Simulation summary

crystal, system, method, Ge-C distance (forming bond) [angstrom], MBO of the forming Ge–C bond
gas-phase ligand-exchange TS for AlH(CH3)2 + GeH4 → AlH2(CH3) + GeH3CH3, reaction path with 2S+1 = 1, ωB97X-D3(BJ), 2.35, 0.47